GGA-PBE gives Bi2GaTl (P4/mmm) (+1.6% strain along [100], no Poisson relaxation) an electronic density of states near the Fermi level (within about 0.2 eV) of 0.477 states/eV per atom, a strain energy Es of 1.187 meV atom⁻¹ and a uniaxial stress (tension positive) of 0.795 GPa.